Calculated properties

Na2LiPuCl6 [R3] / HSE06 / computed band gap: 3.7 eV